Computed values

C2InSc6Sn (Fm-3m) ([110] axis strained uniaxially by +2%) was studied in GGA-PBE, where its atomic volume equals 18.9 A^3/atom.